Calculated properties

Ti$_{2}$PtAl$_{3}$ (R-3m) by DFT (r2SCAN) -> density of states within about 0.2 eV of the Fermi level 0.842 states/eV per atom
Na$_{2}$InBi (Cmcm) by DFT (r2SCAN) (remark: doubtful) -> density of states within about 0.2 eV of the Fermi level 0.453 states/eV per atom
L12 zirconium trialuminide, under an applied pressure of 12 GPa by DFT-PBEsol -> density of states within about 0.2 eV of the Fermi level 0.421 states/eV per atom, mean Fermi velocity 7.451 10⁵ m/s
In$_{2}$AlNAs$_{2}$ (P3m1) by WC -> density of states within about 0.2 eV of the Fermi level 0.104 states/eV per atom
Mg$_{4}$LaY (F-43m), under biaxial strain of -1.5% in the (110) plane by r2SCAN+rVV10 -> density of states within about 0.2 eV of the Fermi level 0.907 states/eV per atom
Zr$_{3}$CN (R-3) by hybrid DFT (HSE06) -> density of states within about 0.2 eV of the Fermi level 0.537 states/eV per atom
Sc$_{3}$AlC (P6$_{3}$/mmc) by hybrid DFT (HSE06) -> density of states within about 0.2 eV of the Fermi level 0.131 states/eV per atom
IrIn$_{6}$ (P4/mmm), under biaxial strain of +1.5% in the (110) plane by DFT-PBEsol (remark: doubtful) -> density of states within about 0.2 eV of the Fermi level 0.475 states/eV per atom
CoPd (P4/mmm) by DFT (r2SCAN) -> density of states within about 0.2 eV of the Fermi level 0.789 states/eV per atom, mean Fermi velocity 4.250 10⁵ m/s, spin polarisation near the Fermi level -65.32 %, largest spin moment on one atom 2.146 μB; vs measured: CoPd (phase not stated): ordered moment = 2 μB (for Co, neutron diffraction)
YScSi (P4/nmm) by vdW-DF-cx -> density of states within about 0.2 eV of the Fermi level 1.136 states/eV per atom
Mg$_{2}$Ga (P-62m) by rSCAN -> density of states within about 0.2 eV of the Fermi level 0.266 states/eV per atom
YCo$_{2}$Ag (P4/mmm), same cell size and shape as ScCo$_{2}$Ag by SCAN+rVV10 (remark: doubtful: it relaxed to a cell whose proportions differ from the given one's by over 8%) -> density of states within about 0.2 eV of the Fermi level 0.529 states/eV per atom, mean Fermi velocity 3.687 10⁵ m/s, spin polarisation near the Fermi level -35.47 %, largest spin moment on one atom 1.362 μB
Ba$_{2}$SrAu (P4/mmm) by hybrid DFT (HSE06) -> density of states within about 0.2 eV of the Fermi level 0.952 states/eV per atom, mean Fermi velocity 3.352 10⁵ m/s, shear modulus (Hill average) 8.87 GPa, Young's modulus (Hill average) 22.57 GPa, elastic constant C11 36.53 GPa, elastic constant C12 5.42 GPa
SnPtS$_{2}$Te$_{2}$ (P3m1) by rev-vdW-DF2 -> density of states within about 0.2 eV of the Fermi level 0.392 states/eV per atom
YPt$_{2}$Si$_{2}$ (I4/mmm) by r2SCAN+rVV10 -> density of states within about 0.2 eV of the Fermi level 0.529 states/eV per atom
Sn2AsSe (R-3m), on the lattice of Sn2AsTe by hybrid DFT (HSE06) -> density of states within about 0.2 eV of the Fermi level 0.504 states/eV per atom, mean Fermi velocity 6.886 10⁵ m/s
MAX-phase Ti$_{2}$GaN, same cell size and shape as Ti$_{2}$AlN by DFT-PBEsol -> density of states within about 0.2 eV of the Fermi level 0.408 states/eV per atom
Sc$_{2}$Ag$_{2}$C (R-3m) by DFT (LDA) -> density of states within about 0.2 eV of the Fermi level 0.464 states/eV per atom
rock-salt gallium telluride (Fm-3m), under biaxial strain of +2.25% in the (001) plane, other dimensions fixed by optB88-vdW -> density of states within about 0.2 eV of the Fermi level 0.484 states/eV per atom, mean Fermi velocity 9.534 10⁵ m/s, energy relative to the unstrained cell 7.589 meV/atom, mean in-plane stress, positive in tension 2.072 GPa
NbVN2 (Imm2), +1.2% uniaxial strain along [001] by vdW-DF-cx -> density of states within about 0.2 eV of the Fermi level 0.157 states/eV per atom, mean Fermi velocity 2.633 10⁵ m/s
Cu$_{3}$Al (I4/mmm) by WC -> density of states within about 0.2 eV of the Fermi level 0.313 states/eV per atom, mean Fermi velocity 9.819 10⁵ m/s
Si3C (R3m), at 5 GPa by vdW-DF2 -> density of states within about 0.2 eV of the Fermi level 0.098 states/eV per atom
Sc$_{4}$As$_{3}$Te (Cmmm) by DFT (r2SCAN) -> density of states within about 0.2 eV of the Fermi level 0.274 states/eV per atom
Sr$_{4}$Cu$_{2}$N (I4/mmm) by mTASK -> density of states within about 0.2 eV of the Fermi level 0.448 states/eV per atom
3R-tantalum disulfide, under biaxial strain of -2% in the (0001) plane by r2SCAN+D3(BJ) -> density of states within about 0.2 eV of the Fermi level 0.709 states/eV per atom, mean Fermi velocity 2.836 10⁵ m/s, energy relative to the unstrained cell 14.21 meV/atom, mean in-plane stress, positive in tension -6.076 GPa
cobalt sulfarsenide (Pmn2$_{1}$), [010], [001] shear strain component = +3.6% by optB88-vdW -> density of states within about 0.2 eV of the Fermi level 0.103 states/eV per atom, energy relative to the unstrained cell 7.112 meV/atom, shear stress 4.187 GPa
Sr2NaLaIr (P4/mmm), on the lattice of Sr2CaLaIr by DFT-PBEsol -> density of states within about 0.2 eV of the Fermi level 0.596 states/eV per atom, Drude plasma energy (mean over directions) 2.868 eV, Drude plasma energy (in the basal plane) 2.863 eV, Drude plasma energy (along c) 2.878 eV, resistivity times mean free path, ρλ (mean over directions) 29.01 10⁻¹⁶ Ω m², resistivity times mean free path, ρλ (in the basal plane) 29.03 10⁻¹⁶ Ω m²
MgRuPd$_{2}$ (P4/mmm) by DFT-PBEsol -> density of states within about 0.2 eV of the Fermi level 1.222 states/eV per atom, mean Fermi velocity 2.944 10⁵ m/s, shear modulus (Hill average) 56.69 GPa, Young's modulus (Hill average) 153.3 GPa, elastic constant C11 201.4 GPa, elastic constant C12 154.7 GPa
ordered SrGa$_{1.5}$Al$_{0.5}$ (Cm) by hybrid DFT (HSE06) -> density of states within about 0.2 eV of the Fermi level 0.150 states/eV per atom
MgCd$_{2}$Sb$_{2}$ (P-3m1), same cell size and shape as MgCd$_{2}$As$_{2}$ by r2SCAN+rVV10 -> density of states within about 0.2 eV of the Fermi level 0.136 states/eV per atom
CuAuAg$_{4}$ (C2/m) by DFT (LDA) -> density of states within about 0.2 eV of the Fermi level 0.277 states/eV per atom, shear modulus (Hill average) 36.84 GPa, Young's modulus (Hill average) 102.3 GPa, Poisson's ratio (Hill average) 0.388, longitudinal speed of sound in a polycrystal 4.034 km/s, transverse speed of sound in a polycrystal 1.725 km/s
MoW$_{2}$ (Cmme), same cell size and shape as TaW$_{2}$ by rMS-RPBEl -> density of states within about 0.2 eV of the Fermi level 0.518 states/eV per atom